DFT results

SrCa5Se6 (C2/m), Cl substituting for Se (site 1 of 2), 1 in 18 / r2SCAN / a-axis length 7.320 Å / cell parameter along the b axis 12.69 Å / unit cell dimension c 7.319 Å / ⟨d⟩ from the doped site to its 6 NNs 3.069 Å / relative change in volume per atom -0.741 %
rhombohedral LiN₃ (lithium nitride) (R3̄m), O dopant on a N site (1-fold site), substituted fraction x = 1/24 / BEEF-vdW (remark: doubtful: the cell's symmetry or starting geometry may have kept it from a lower structure) / ΔE_sub 0.8 eV
Ru4SeCl9Br2 (Cm), close pair / r2SCAN+D3(BJ)-ATM (remark: doubtful: it includes the strain energy of another functional's geometry) / energy of the pair relative to the two isolated defects -0.017 eV
hexagonal CrPdP (chromium palladium phosphide) (P6̄2m), (101̄0) surface plane, film 10.9 angstroms in thickness / HSE06 / total magnetic moment per atom 1.1 Bohr magnetons per atom
monoclinic ZrTi₃V₂Si₆ (zirconium titanium vanadium silicide) (Pm), neutral antisite Zr on the vanadium sublattice (next to 8 Si, 2 Ti and 2 V), supercell of 24 atoms / HSE06 / electronic DOS in a window of about ±0.4 eV centered on the Fermi energy 0.455 states/eV per atom
orthorhombic HfTiGe₄ (hafnium titanium germanide) (Amm2), (0 1 0) surface plane, film 7.4 angstroms in thickness / r2SCAN / computed E_g 0.0 eV
beta-MgMoO₄ (C2/m), Au dopant on a Mo site (site 1 of 2), substituted fraction x = 1/4 / SCAN / total magnetization of the cell 3 Bohr magnetons / maximum spin magnetic moment on a single atom 0.700 Bohr magnetons
monoclinic InHBr (C2/m) / optB88-vdW (remark: doubtful: it includes the strain energy of another functional's geometry) / ΔH_f -0.6 eV atom⁻¹